First-principles data

Q: What does DFT-r2SCAN give for InNi2Pd (space group P4/mmm, No. 123)?
A: The N(E) within ~0.2 eV of E_F is 0.720 states/eV per atom, the average electron speed at the Fermi level is 3.082 10⁵ m/s, the spin polarisation of the electronic states near the Fermi level is -66.93 % and the largest local spin magnetic moment μ_spin is 0.445 Bohr magnetons.

Task: estimate the DFT-PBEsol result for SnAg4Sb (space group P4/mmm, No. 123) (+0.5% (110) biaxial strain).
Answer: volume per atom 19.6 Å3/atom

Task: estimate the SCAN result for AgMgRbTe2 (space group I-4m2, No. 119) (-0.5% strain applied along the [001] axis).
Answer: theoretical direct gap E_g,dir 1.979 eV

Task: estimate the DFT-r2SCAN result for NiIrRu2 (space group Pmm2, No. 25).
Answer: enthalpy of formation 0.07 eV atom⁻¹

Q: What does HSEsol give for VHf3CN2 (space group I4mm, No. 107)?
A: The volume per atom is 12.4 Å3/atom.

Q: What does SevenNet-0 (machine-learned potential) give for ZnNiSi (space group Pmmm, No. 47)?
A: The volume per atom is 14.2 Å3/atom.

Q: What does AM05 give for Zn2Pt4La (space group I4/mmm, No. 139)?
A: The N(E) within ~0.2 eV of E_F is 0.493 states/eV per atom.

Q: What does MACE-MPA-0 (machine-learned potential) give for CuPd4 (space group I4/mmm, No. 139)?
A: The lowest q = 0 optical phonon frequency ν_opt (minus sign if imaginary) is 81.75 cm^-1.